DFT results

Within AM05, SrAgAl3Ga3 [P4mm, no. 99] (remark: doubtful) is found to have a density of states within about 0.2 eV of the Fermi level of 0.243 states/eV per atom.